Computed values

r2SCAN run on (112̄1) Hf₂TiMo₃C₆ surface (space group P6₃/mcm, no. 193) finished: surface energy = 2.95 J/m²